DFT results

formula & system & functional & direction-averaged hole mass mh (harmonic mean) [mₑ] \\
\hline
Bi2S3 & sheet & PBEsol & 0.570 \\